According to DFT-r2SCAN, U2TcC2 [I4/mmm] has a ρ_calc of 13.27 g/cm³, a cohesion energy of 6.73 eV per atom and an electronic density of states at the Fermi level N(E_F) of 1.11 per eV per atom.
At the DFT-r2SCAN level, perovskite KMgH3 shows a ρ_calc of 1.73 g/cm³, a ΔE vs. competing phases of -17 meV/atom and a cohesion energy of 2.27 eV per atom.
At the r2SCAN+rVV10 level, La2GdO4Cl [P4/mmm] shows a ρ_calc of 6.11 g/cm³, a ΔE vs. competing phases of 108 meV/atom and a cohesion energy of 6.76 eV per atom.
As measured, GaSe (hexagonal, P63/mmc) has a density of 5.03 g/cm³. At the r2SCAN+rVV10 level, 2H epsilon-GaSe shows a ρ_calc of 5.03 g/cm³, a ΔE vs. competing phases of -90 meV/atom and a cohesion energy of 3.54 eV per atom.
Experimentally, LaF3 (P-3c1) has a density of 5.9 g/cm³ (293 K) and a cohesive energy of 6.13 eV per atom (heats of formation). At the DFT-r2SCAN level, LaF3 [P63/m] shows a ρ_calc of 4.93 g/cm³, a ΔE vs. competing phases of 46 meV/atom and a cohesion energy of 6.10 eV per atom.
At the r2SCAN+rVV10 level, BaMgCdAs2 [I-4m2] shows a ρ_calc of 5.47 g/cm³ and a cohesion energy of 3.24 eV per atom.
According to DFT-PBE, SrAuOBr [R3m] has a ρ_calc of 5.89 g/cm³ and a cohesion energy of 3.81 eV per atom.
According to r2SCAN+U+rVV10, MoI3 [P63/mcm] has a ρ_calc of 5.28 g/cm³.
In the lab, CoP2 (monoclinic, P21/c) shows a density of 5.08 g/cm³ (300 K). At the DFT-PBE level, CoP2 [Pnnm] (no spin) shows a ρ_calc of 5.10 g/cm³, a cohesion energy of 4.53 eV per atom and an electronic density of states at the Fermi level N(E_F) of 0.32 per eV per atom.
At the DFT-r2SCAN level, Ti3GaB2 [Pmmm] shows a ρ_calc of 5.31 g/cm³, a ΔE vs. competing phases of 57 meV/atom, a cohesion energy of 5.62 eV per atom and an electronic density of states at the Fermi level N(E_F) of 0.36 per eV per atom.
According to DFT-r2SCAN, Fe8P [R-3] has a ρ_calc of 7.64 g/cm³, a ΔE vs. competing phases of 24 meV/atom, a cohesion energy of 4.62 eV per atom and an electronic density of states at the Fermi level N(E_F) of 0.57 per eV per atom.
According to r2SCAN+rVV10, K3CuFe2O5 [P1] has a ρ_calc of 3.45 g/cm³, a ΔE vs. competing phases of 67 meV/atom and a cohesion energy of 4.38 eV per atom.
Measurements on GaCl3 (triclinic, P-1) find a density of 2.47 g/cm³. According to rev-vdW-DF2, GaCl3 [C2/m] has a ρ_calc of 2.51 g/cm³.
According to DFT-r2SCAN, BaZnSb [P-62m] has a ρ_calc of 5.70 g/cm³, a ΔE vs. competing phases of 286 meV/atom, a cohesion energy of 2.65 eV per atom and an electronic density of states at the Fermi level N(E_F) of 0.39 per eV per atom.
At the DFT-PBE level, LiBaNdTe3 [Cmcm] shows a ρ_calc of 5.44 g/cm³ and a ΔE vs. competing phases of -18 meV/atom.
At the DFT-r2SCAN level, Na3Cr2MoO6 [C2/m] shows a ρ_calc of 4.80 g/cm³, a ΔE vs. competing phases of 49 meV/atom and a cohesion energy of 4.87 eV per atom.
According to DFT-r2SCAN, Fe8N7 [R3m] has a ρ_calc of 5.60 g/cm³, a ΔE vs. competing phases of 82 meV/atom, a cohesion energy of 4.78 eV per atom and an electronic density of states at the Fermi level N(E_F) of 0.30 per eV per atom.
According to DFT-r2SCAN, BaBeSi2O6 [Cc] has a ρ_calc of 2.79 g/cm³, a ΔE vs. competing phases of 116 meV/atom and a cohesion energy of 6.27 eV per atom.
At the DFT-r2SCAN level, CeIr2Ge2 [P4/nmm] shows a ρ_calc of 12.20 g/cm³, a ΔE vs. competing phases of -75 meV/atom, a cohesion energy of 6.05 eV per atom and an electronic density of states at the Fermi level N(E_F) of 0.68 per eV per atom.
At the DFT-PBE level, Cs3LiBS4 [P-1] shows a ρ_calc of 2.98 g/cm³, a ΔE vs. competing phases of 17 meV/atom and a cohesion energy of 3.52 eV per atom.
According to DFT-r2SCAN, Ca3Y2Ni2 [P-6m2] has a ρ_calc of 3.12 g/cm³, a ΔE vs. competing phases of 45 meV/atom, a cohesion energy of 3.57 eV per atom and an electronic density of states at the Fermi level N(E_F) of 0.92 per eV per atom.
At the DFT-PBE level, RhTeBr [P3m1] shows a ρ_calc of 5.83 g/cm³, a ΔE vs. competing phases of 8 meV/atom and a cohesion energy of 3.61 eV per atom.
According to r2SCAN+rVV10, KCu4Ga2 [R-3m] has a ρ_calc of 5.71 g/cm³, a ΔE vs. competing phases of 119 meV/atom, a cohesion energy of 3.36 eV per atom and an electronic density of states at the Fermi level N(E_F) of 0.29 per eV per atom.
At the r2SCAN+rVV10 level, K2NbBr4F2 [C2/m] shows a ρ_calc of 3.64 g/cm³, a ΔE vs. competing phases of -1 meV/atom and a cohesion energy of 3.93 eV per atom.